Calculated properties

Calculations on V2(CN2)N2 (space group Cmc21) with DFT (r2SCAN) yield a formation energy of -0.5 eV/atom.